Computed values

MS-PBEl run on LiAlS2O8 [No. 12] (remark: doubtful: it relaxed to a cell whose proportions differ from the given one's by over 8%) finished: reciprocal of the direction-averaged inverse hole effective mass = 2.354 m0
r²SCAN run on Rb2MgSiO4 [No. 121] (remark: doubtful) finished: reciprocal of the direction-averaged inverse hole effective mass = 7.079 m0
DFT-LDA run on SbAsO4 [No. 88] finished: reciprocal of the direction-averaged inverse hole effective mass = 0.953 m0
r²SCAN run on Pb3SrTa2O9 [No. 176] finished: reciprocal of the direction-averaged inverse hole effective mass = 1.044 m0, highest phonon frequency at q = 0 for the cell used in the calculation = 809.1 1/cm